With LAK on r²SCAN geometries, we obtain for an O atom (bonded to 3 In and 1 Zn; 3.80 Å from the defect) at an O vacancy (charge +2; the missing O was bonded to 1 In, 1 Ga and 1 Zn; nearest metals Zn at 2.1 Å, Ga at 2.7 Å, In at 2.9 Å, Zn at 3.4 Å and Ga at 3.5 Å) in a-In–Ga–Zn–O with cation ratio In:Ga:Zn = 1:2:1 (remark: such values missed their lab check; a learned potential made the glass; includes a lasting rearrangement of the glass) a ¹⁷O NMR quadrupolar coupling parameter C_Q of -2.63 MHz.
With a collision-limit estimate on ωB97M(2)//PBE0-D3(BJ) with Lindemann falloff, we obtain for the gas-phase reaction Rh(hfac)(CO)2 → Rh(hfac)(CO) + CO (hfac: hexafluoroacetylacetonate) (remark: not checked against measurements) a log10 of the upper-bound first-order rate constant (s⁻¹) at 300 °C under 100 Pa of N2 of -2.1.
Calculations on TiN(001)/m-ZrO2(010)/TiN(001) stack with 5.5 excess O nm⁻² and an interstitial Cl (2.3 Å from the outermost atomic plane of the electrode at interface 1, 9.2×10¹³ cm⁻²) with r2SCAN (remark: one site in one model) yield a number of electrons transferred from the defect to the electrode (Bader) of -0.52, a distance from the Cl atom to its nearest bonded neighbour, Ti of 2.47 angstrom and a Bader charge on Cl of -0.66 e.
With HSE06 (partly with r²SCAN force constants) + T-matrix and Boltzmann transport, we obtain for magnesium at an interstitial site (Mg_i) in zinc blende BN (1E20 defects/cc, defect charge +2, free-carrier scattering off) (remark: the same calculation in r2SCAN missed its lab check on dopants that give free carriers; the defect's scattering is probably a little low; from a small supercell, whose images affect the defect strongly) a drop in κ_lat at room temperature of 64 % and a thermal resistivity increment ΔW (300 K) of 2.0 m K/kW.